First-principles data

crystal; space group; system; functional; result
orthorhombic CaNaO4Sb (011); Pnma, no. 62; -; r²SCAN; surface energy 1.17 J/m²
cubic Sb3Se3Te; I-43m, no. 217; -; r²SCAN+rVV10; mean atomic volume 29.2 Å^3/atom
trigonal CTh2 (01-12); P-3m1, no. 164; -; r²SCAN; work function Φ 2.70 eV
cubic Al5CuO8; F-43m, no. 216; -; the study of doping limits (r²SCAN, against HSE06's band edges); "p-type dopability limit above the valence band edge -0.15 eV; n-type doping limit (E_CBM − EF) 4.15 eV"
orthorhombic ordered Ga1.5Al0.5O3 (010); Pna21, no. 33; -; r²SCAN+rVV10; "VBM depth below vacuum (semi-local functional) 8.11 eV; CBM depth below vacuum (semi-local functional) 4.44 eV"
cubic C26Th6Zr21; Fm-3m, no. 225; -; PBEsol; magnetization M 0.00 Bohr magnetons per atom
tetragonal BaLi2O7Ta2; I4/mmm, no. 139; neutral O vacancy (V_O), O-rich limit; r²SCAN; formation energy 5.60 eV
tetragonal Ge2Hf2SbTe; P4/nmm, no. 129; -; r²SCAN+rVV10; E_f -0.67 eV atom⁻¹
LiBiSe2; Fd-3m; -; r²SCAN+rVV10; effective static dielectric constant seen by a point charge 82.9
Ti6Pd16Be7; Fm-3m; -; LDA; E_f -0.56 eV atom⁻¹
trigonal OY2; P-3m1, no. 164; NM calculation; r²SCAN; mean atomic volume 24.2 Å^3/atom
monoclinic copper(I) vanadate (Cu3VO4); C2/c, no. 15; -; r²SCAN+U; E_f -1.31 eV atom⁻¹
Ca20Si8O33(CO3)3; P1; -; BEEF-vdW; mass per unit volume 2.84 g/cc
tetragonal As4CsNi4Rh4Zn2; P4/mmm, no. 123; -; r²SCAN+rVV10; compression modulus 89 GPa
monoclinic MgO8PbV2; C2/m, no. 12; -; r²SCAN+U; "G 44 GPa; modulus of elasticity in tension 111 GPa"
monoclinic AgGaTe3Zn; Cm, no. 8; -; G0W0 with spin-orbit coupling; computed energy band gap 1.00 eV